Simulation summary

Within DFT-PBEsol, tetragonal AsCeORu (P4/nmm) is found to have a magnetic moment of 0.16 μB per atom. cubic LaO6OsRa2 (Fm-3m) (ε_biax = +3% in the (001) plane, all other strains zero) was studied in DFT-r2SCAN, where its magnetic moment equals 0.30 μB per atom. tetragonal GaGeMn6 (P4/mmm) (-2% equibiaxial strain in (100)) was studied in HSEsol, where its magnetic moment equals 0.98 μB per atom. CsVAs2O7 (C2) (+3% biaxial strain in the (010) plane) was studied in DFT-PBEsol, where its magnetic moment equals 0.18 μB per atom. Within DFT-PBEsol, tetragonal AsCo5Ga (P4/mmm) (remark: doubtful: it relaxed to a cell whose proportions differ from the given one's by over 8%) is found to have a magnetic moment of 0.66 μB per atom. orthorhombic CdCsErTe3 (Cmcm) (ε_[001] = +0.75%, uniaxial) was studied in DFT-r2SCAN, where its magnetic moment equals 0.50 μB per atom. cubic CoRh3 (Pm-3m) (ε_[110] = +1.5%, uniaxial) was studied in DFT-PBEsol, where its magnetic moment equals 0.70 μB per atom. cubic F3GaV (Pm-3m) (+2% equibiaxial strain in (001)) was studied in DFT-r2SCAN, where its magnetic moment equals 0.00 μB per atom.